Compound	Space group	System	Method	Remark	Result
the reaction AlH(CH3)2* → Al(CH3)2* + H* on Al/Ni-terminated NiAl(110) precovered with 3.0 Me-amd per nm²	-	1.64 nm² cell, Me-amd: N,N'-dimethylacetamidinate	r2SCAN+rVV10//rev-vdW-DF2	the same calculation in rev-vdW-DF2 missed its lab check on clean surfaces' barriers	activation barrier relative to the adsorbed reactant 0.00 eV; activation energy of the reverse reaction from the separately adsorbed products 0.62 eV; transition-state energy referenced to the vapor-phase reactant -1.43 eV
amorphous In-Zn oxide (In:Zn = 1:5)	-	O atom (bonded to 2 In and 2 Zn; 3.26 Å from the defect) at interstitial H (charge -1; as a hydroxyl; nearest metals Zn at 2.4 Å, Zn at 2.6 Å, Zn at 2.7 Å, Zn at 2.9 Å and Zn at 3.0 Å)	r2SCAN meta-GGA	such values missed their lab check; a learned potential made the glass; it may ionize in a larger cell; metals trap two of the electrons, and in HSE06 such forms are almost never as stable as charge +1	¹⁷O quadrupolar coupling constant C_Q 2.50 MHz; quadrupolar asymmetry parameter ηQ 0.61
pristine Ir(111) slab	-	band of the antisymmetric Si-F stretch of F bonded to Si (the higher in wavenumber of 2 such; one mode per cell) at the reacting site before the step F* + SiF3* → SiF4 (earlier: SiF4 dissociates at its bond to F), 1.0 nm² supercell	DFT (PBEsol)	such values missed their lab check in r2SCAN+rVV10	band position (harmonic approximation) 909 1/cm
ferroelectric o-phase (Pca21) Hf0.5Zr0.5O2 (001) layer between two grounded W (110) contacts	-	8-cation-layer film, cation-ordered, strained bcc W electrodes matching the film, abrupt single domain, cubic fluorite taken as zero polarization, Nb in place of W in the top electrode's first plane, the top interface at the tail of P	PBEsol on r2SCAN+rVV10 geometries	not checked against measurements	change of the top interface's conduction-band barrier relative to the unmodified interface -0.35 eV
HZO	Pc	vacant O site neighboring Y replacing Zr, O site, 1 Hf + 2 Zr neighbours at a mean 2.11 Å, net moment 1 μB at charge +2 and 0 μB at charge +1	DD-r2SCAN	the host itself traps this carrier about as well	(2+/+) thermodynamic transition level above the valence band edge 0.79 eV; (2+/+) thermodynamic transition level below the conduction band edge 5.54 eV
tantalum monocarbide	Fm-3m	pure shear stress on the (111) plane in the [11-2] direction	r2SCAN meta-GGA	-	ρv² of the slowest elastic wave under 10.5% shear strain 159.1 GPa
monoclinic hafnium dioxide	-	N replacing O, Wyckoff 4e, first shell of 3 Hf + 1 O, mean neighbour distance 2.19 Å, atoms exchanged with the pure elements	HSE06 hybrid DFT	not checked against measurements	energy of formation for net charge +4 with the electron chemical potential at the VBM -0.46 eV
bare anatase TiO2(101) surface	-	reaction Ti(tfac)3* + Htfac(g) → Ti(tfac)4* + H* (on O) (tfac = trifluoroacetylacetonate) at a top Ti atom (originally bonded to 5 O), surface unit cell of 1.55 nm²	RPBE//r2SCAN+rVV10	not checked against measurements; a state may be metastable; crowded by its periodic images	ΔE_uptake of the ligand 1.11 eV
m-zirconium oxide	-	Au replacing Zr, net magnetization 0 μB (q = +1), 1 μB (q = 0)	HISS	one charge is never the lowest (negative U); such values missed their lab check	E_rel (q = 0, from the q = +1 geometry) 2.89 eV
reaction MoCp2* → Mo(cyclo[CCHCHCHCH])(Cp)* + H* on Mo(111)	-	-	harmonic transition-state theory on optB88-vdW//rev-vdW-DF2	the same calculation in rev-vdW-DF2 missed its lab check on barriers; an adsorbate's ring lies on the surface, and has nearly left its metal	300 °C reverse rate constant per site at unit coverages, log10(k/s⁻¹) 4.0
amorphous indium gallium zinc oxide with an atomic ratio of In:Ga:Zn = 5:1:6	-	Ga atom (with a share of the trapped electrons; neighbours O at 1.91, 1.93 and 1.98 Å; nearest metal Zn at 2.42 Å; 1.71 Å from the defect) at an O vacancy with one H 2.0 Å away (charge -1; as H on metal; the missing O was bonded to 1 In, 1 Ga and 1 Zn; the metals nearest to the vacant site are Zn at 1.6 Å, Ga at 1.7 Å, In at 2.3 Å, Zn at 3.4 Å and In at 3.4 Å)	r2SCAN meta-GGA	a learned potential made the glass; it may ionize in a larger cell; metals trap two of the electrons, and in HSE06 such forms are almost never as stable as charge +1	gain ΔNs in sphere-integrated s-state occupation, referenced to the same atom in the defect-free system 0.13
RhAl	Pm-3m	Y on Rh's site	optB86b-vdW on r2SCAN geometries	not checked against measurements; may not be converged with the cell's size	heat of solution of yttrium (references: bulk Y and bulk Rh) 3.73 eV
ditantalum silicide	I4/mcm	-	RPBE on rescaled r2SCAN geometries	not checked against measurements	bulk ballistic conductance per unit area along [010] at 300 K 0.401 ×10¹⁵ S/m²
c-boron nitride	-	vacant B site neighboring C replacing B, charge +1, spin 3/2, about Cs symmetry, nucleus: B with 4 N at 1.53 to 1.58 Å, 1.53 Å from the atom with the most spin	r2SCAN on HSE06 geometries	in a test radical the isotropic part was over 25% off the all-electron value	isotropic hyperfine parameter a for ¹¹B -7.73 MHz; ¹¹B anisotropic hyperfine constant b (A∥ = a + 2b) 1.04 MHz
gaseous Al(Me-amd)	-	name: (N,N'-dimethylacetamidinato)aluminium	binary-encounter-Bethe (BEB) theory on Hartree-Fock orbitals with an ωB97M-V threshold	this method missed its lab check	peak electron-impact total ionization cross section (TICS) 17.3 Å²
the aqueous cleavage of the Si-O bond of Si(OSiH3)F2-OSiH3 (a cluster model of SiO2) by HF2⁻	-	6 further explicit waters, etchant at 1 mol/L, associative path	ωB97M-V/SMD//B3LYP-D4	this method missed its lab check	gas-phase electronic contribution to the activation free energy at 25 °C 4.5 kJ mol⁻¹; continuum solvation contribution to ΔG‡ at 25 °C -36.9 kJ mol⁻¹; zero-point energy contribution to the Gibbs free energy of activation at 25 °C 3.8 kJ mol⁻¹; thermal enthalpy term ΔH‡_therm of the Gibbs energy of activation at 25 °C -0.5 kJ mol⁻¹; activation entropy term −TΔS‡ at 25 °C 60.0 kJ mol⁻¹
amorphous gallium zinc oxide with an atomic Ga:Zn ratio of 5:1	-	Ga atom (bonded to 6 O at 1.89 to 2.19 Å) (the higher in coupling of 2 such), melt-quench model no. 6, without defects	LAK on r2SCAN geometries	such values missed their lab check; a learned potential made the glass	⁷¹Ga quadrupole coupling constant (C_Q) 25.5 MHz
clean wurtzite ZnO(10-10)	-	ordered monolayer of the amine C12H27N (R-NH2 → RNH2*, R = dodecyl), coverage 2.98 molecules nm⁻², 1 per surface cell	optB88-vdW on rev-vdW-DF2 geometries	not checked against measurements	grafting energy per molecule from the vapour onto the ungrafted surface (favourable when negative) -2.86 eV
clean InP(111)A-2×2	-	reaction GaCl3(g) → GaCl2* + Cl* (dissociative adsorption; GaCl2 goes to the P atom and Cl to the In atom) at two bonded surface atoms (bare In and bare P), 1.80 nm² cell	ωB97M-V//r2SCAN+rVV10	not checked against measurements; other bonds change too	product energy referenced to the separated reactants -2.79 eV
(0001)-oriented hexagonal La2O3 with a hydroxylated surface (OH coverage: 10.0 nm⁻²)	-	band of the O-H stretch of hydrogen-bonded OH bonded to Hf and two La (one mode per cell) at the reacting site after the step O-H* + HfCl4 → O-HfCl3* + HCl, 1.2 nm² supercell	rev-vdW-DF2	not checked against measurements; one of several forms of this termination; the product may have lower forms	IR intensity per cell with the field normal to the surface 0.3 km/mol
wurtzite gallium(III) nitride	P6_3mc	N self-interstitial neighboring Ge replacing Ga, charge +1, C1 but nearly Cs symmetry, local vibrational mode: the 4th highest of 4, in a phonon gap	r2SCAN meta-GGA	-	mode kinetic energy fraction on the defect N 0.35; modal KE fraction (N neighbor, 1.34 Å from defect N) 0.34; fraction of the mode's kinetic energy on a Ge atom 1.81 Å from the defect's N atom 0.08; fraction of the mode's kinetic energy on a Ga atom 1.91 Å from the defect's N atom 0.05; angle of the mode eigenvector to the crystallographic c axis at the defect's nitrogen atom 59 °
zinc-blende InAs	F-43m	Nb on In's site, charge +1, 1 unpaired electron	HSE06 (partly with r2SCAN force constants) + T-matrix	not checked against measurements; the defect's scattering is probably a little low; a charged defect's resonance can depend on the cell's size; leaves out scattering by the defect's spin or reorientation; from a small supercell, whose images affect the defect strongly	lowest resonance frequency in phonon scattering from the phase shifts, including broad resonances 2.5 THz
amorphous indium gallium zinc oxide with an atomic ratio of In:Ga:Zn = 1:4:1	-	O atom (bonded to 3 Ga at 1.86 to 1.88 Å), melt-quench model no. 3, without defects	LAK on r2SCAN geometries	such values missed their lab check; a learned potential made the glass	¹⁷O quadrupolar coupling constant C_Q 4.82 MHz
bare MgO(100)	-	one impact of a neutral 25 eV H atom, incident along the normal, aimed at a point 0.1 Å from the highest Mg atom, on a line that passes 0.10 Å from Mg at the top and 0.09 Å from O 2.1 Å below the top, slab at 0 K, depths below the host's highest atom, negative above it	r2SCAN molecular dynamics	the pseudopotentials make the closest collision's repulsion too high; one trajectory, not a mean	E_kin of the slab at 5.6 fs 3.15 eV; E_kin of the slab at 6.6 fs 3.41 eV; E_kin of the slab at 7.6 fs 3.32 eV; E_kin of the slab at 8.5 fs 3.20 eV; E_kin of the slab at 9.5 fs 3.03 eV; E_kin of the slab at 51 fs 1.81 eV
amorphous In-Ga-Zn oxide (In:Ga:Zn = 3:1:2)	-	H on metal at interstitial H (charge -1)	r2SCAN meta-GGA	such values missed their lab check, which had only other elements; a learned potential made the glass; some sites aren't minima in HSE06; some sites include a lasting rearrangement of the glass; most sites probably have a lower form	absolute ²H quadrupole coupling constant C_Q, averaged over 28 sites 0.056 MHz; magnitude of the ²H NQCC C_Q, lowest of 28 sites 0.026 MHz; ²H quadrupole coupling e²qQ/h (C_Q), largest magnitude among 28 sites 0.078 MHz; standard deviation (1σ) of the magnitude of the ²H quadrupolar coupling constant C_Q over 28 sites 0.014 MHz; average of abs(C_Q) for hydrogen-2 over the 3 sites where it is bound to 2 In 0.054 MHz
Zn2SnO4 (P4122) with Ce at 3.1×10²¹ cm⁻³ on 12.5% of Zn sites	-	ordered neutral dopants, site CN = 4 (O neighbors), undoped-host lattice (r2SCAN), w/o SOC	r2SCAN meta-GGA	not checked against measurements	mean energy of the lowest majority-spin Ce f level in the conduction band (above the valence band edge) 3.47 eV; bottom of the lowest majority-spin Ce f level in the conduction band (above the valence band edge) 3.45 eV; top of the lowest majority-spin Ce f level in the conduction band (above the valence band edge) 3.49 eV; filling of the lowest majority-spin Ce f level in the conduction band 100 %; share on Ce of the lowest majority-spin Ce f level in the conduction band 98 %
Si0.5Ge0.5(100)-(2×1):H (one H per dimer atom)	-	etch step (*Si)2(*SiH)Ge(OH) + H2O(g) + H2O(g) → (*Si)2Ge(OH)2 + *SiH2 + H2O(g) (H2O breaking the Ge-Si dimer bond, with a second H2O as the proton's relay), fourfold-coordinated Ge, initially 1.81 Å from O and 2.40/2.41/2.46 Å from its Si neighbors, 2.46 Å bond dissociates, 1.22 nm² simulation cell	transition-state theory on HSE06-D3(BJ)//r2SCAN+rVV10	r2SCAN+rVV10 missed its lab check on barriers; a lower path may exist; one random arrangement of the alloy; the saddle may be that of another motion	log₁₀[k(25 °C)/s⁻¹] for reaction from the adsorbed complex -13.4; log₁₀[k(250 °C)/s⁻¹] for reaction from the adsorbed complex -2.4; log₁₀[k(600 °C)/s⁻¹] for reaction from the adsorbed complex 3.3
(101)-oriented alpha-cristobalite SiO2 with a silanol number of 4.9 OH/nm2 (all single silanols)	-	reaction O-La(iPrCp)2* + H2O + H2O → O-La(iPrCp)(OH)* + iPrCpH + H2O (co-reactant's ligand exchange; following O-H* + La(iPrCp)3 → O-La(iPrCp)2* + iPrCpH; the grafted La is bonded to two O and two OH of the surface), 1.63 nm² surface cell	rev-vdW-DF2//r2SCAN+rVV10	not checked against measurements	coadsorption energy of the two molecules before reaction (negative when bound) -1.62 eV; reaction energy with reactants and products at infinite separation 0.36 eV; final-state energy with the by-product desorbed, referenced to the isolated reactants (best site found) 0.32 eV; relative energy of the adsorbed product state before desorption (separated reactants = 0) -1.01 eV; ΔE_des of both gas products 1.37 eV
hafnium orthosilicate	I4_1/amd	La replacing Hf neighboring La replacing Hf, charge 0, spin 1, about C1 symmetry, nucleus: O with 1 Si at 1.61 Å and 2 La at 2.35 to 2.39 Å, 5.57 Å from the atom with the most spin	DD-PBE0 on HSE06 geometries	the defect's images may have set the spin's place	¹⁷O A_iso -12.7 MHz; ¹⁷O anisotropic hfi parameter (A∥ − a)/2 -31.6 MHz; ¹⁷O nuclear quadrupole coupling e²Qq/h -7.00 MHz; spin-up minus spin-down electron count in the atom's Voronoi cell 0.389 electrons
SiF2I2 adsorbed on Co/Si-terminated CoSi2(110)	-	-	rev-vdW-DF2	-	ΔE_ZPE upon adsorption 0.01 eV; adsorbate net charge from Bader charge analysis 0.11 e; ΔΦ upon adsorption (1 adsorbate per 1.21 nm²) -0.45 eV; highest unscaled harmonic adsorbate frequency ω_max 918 1/cm
V_O–S complex near the a-HfO2/a-In2O3 interface	-	2.4 Å from interface 1 on the amorphous In2O3 side	HSE06 hybrid DFT	one site in one model; a lower structure may be missing; the passivant doesn't stay bonded at the defect; a nearby site is lower; a lower state of another sort isn't counted; includes a wider rearrangement of the stack; not checked against measurements	binding energy of S relative to a free S atom (positive if bound), Fermi level at the VBM of amorphous In2O3 10.59 eV; detachment energy of sulfur as a free atom when the Fermi level lies at midgap of amorphous In2O3 6.51 eV; energy required to remove the S atom to a free atom, with the Fermi level at the CBM of amorphous In2O3 2.44 eV
4H-silicon carbide	-	O interstitial defect neighboring antisite Si on the C sublattice, 4H polytype, charge -1, spin 1/2, on the hexagonal site of C, about Cs symmetry, nucleus: Si with 1 O at 1.82 Å and 4 Si at 2.15 to 2.24 Å, part of the defect and with the most spin	DD-PBE0 on HSE06 geometries	this charge is never the stable one	spin-up minus spin-down electron count in the atom's Voronoi cell 0.204 electrons